Compound & Symmetry & Functional & Formation energy from the elements [eV atom⁻¹] \\
\hline
Cu$_2$CdPtO$_4$ & C2/m & r2SCAN+rVV10 & -0.8 \\
Zn$_4$Sb$_2$Te$_3$ & P$\bar{4}$m2 & r2SCAN+rVV10 & -0.3 \\
Cs$_3$NaHf$_2$O$_6$ & Ima2 & r2SCAN & -2.7 \\
thiogallate-type CdAl$_2$S$_4$ & - & r2SCAN+rVV10 & -1.2 \\